First-principles data

formula  symmetry  case  method  remark  result
Mo3S5Te  -  free-standing 2D crystal  DFT-PBEsol  -  calculated largest energy gap near the Fermi level 1.678 eV; calculated E_gap (HOMO-LUMO) 1.678 eV
YMnFeGe2  F222  -  DFT-PBEsol  -  DOS within ~0.4 eV of E_F 0.631 states/eV per atom; spin polarisation in the vicinity of the Fermi level -21.95 %; maximum spin magnetic moment on a single atom 2.232 μ_B; mixing energy relative to YMn2Ge2 and YFe2Ge2 in the I4/mmm structure -12.47 meV per atom
HfTe  P-6m2  (11-20) surface, 7.4 Å film  TM  -  valence band maximum below the vacuum level 3.70 eV
In5Al2P7  #1  Mg_In center (site 3 of 5), substituted fraction x = 1/10  DFT-r2SCAN  -  a-axis length 4.042 Å; unit-cell parameter b 7.074 Å; c lattice constant 12.33 Å; doped-site bond distance d_avg, averaged over the 4 nearest neighbours 2.522 Å; change in average atomic volume -0.428 %
LaH2I  #164  Y_La center, x_Y = 12.5%  HSE06+D3  -  a-axis length 4.056 Å; c lattice constant 11.44 Å; doped-site bond distance d_avg, averaged over the 7 nearest neighbours 2.362 Å; change in average atomic volume -2.165 %
Mg6AgAl(100)  #139  thickness t = 11.2 Å  HSEsol  -  calculated energy gap 0.00 eV
Rb2PdAgF6  I4/mmm  neutral Ag interstitial, 30-atom cell  WC  -  DOS within ~0.4 eV of E_F 0.197 states/eV per atom
InAl2BN4  #111  Al_In^0 center, 32-atom supercell, elemental reference states  SevenNet-0+D3(BJ) (machine-learned potential)  -  formation energy E_f -3.86 eV
Li2BaCaP2(11-20)  #164  thickness t = 11.0 Å  sX-LDA  -  CBM depth below vacuum 2.43 eV
Ba2ZrSnO6  Fm-3m  Ga substituting for Sn, 1 in 4  r2SCAN+rVV10  -  substitution energy E_sub 2.07 eV
In3Ga3PAs5  #8  -  PET-OMAD-S (machine-learned potential)  -  Voigt–Reuss–Hill shear modulus 30.22 GPa; Young's modulus (Voigt–Reuss–Hill average) 77.48 GPa; VRH Poisson's ratio 0.282; Vickers hardness H_V from an empirical formula 4.564 GPa
Pt3NiO8  -  V_O^0 center (next to 1 Ni and 2 Pt) in a sheet, simulation box of 36 atoms  DFT-r2SCAN  -  valence band maximum below the vacuum level 7.45 eV
CaZr3N4  #194  V_N^0 center (next to 6 Zr), simulation box of 48 atoms  r2SCAN+SOC  -  DOS within ~0.4 eV of E_F 0.253 states/eV per atom
In2AlN2P  Imm2  (010) surface, 10.0 Å film  DFT-HSE06  doubtful: it includes the strain energy of another functional's geometry  surface energy γ 0.02 J/m²
Sr2AuN(010)  #11  thickness t = 7.8 Å  DFT-PBEsol  -  mean nearest-neighbour distance 2.615 Å; film thickness t from the outermost nuclear positions 5.284 Å; minimum nearest-neighbour distance 2.506 Å
Pd7Ag5  #25  Li_Pd center (site 1 of 5), substituted fraction x = 1/21  DFT-r2SCAN  -  substitution energy E_sub -0.78 eV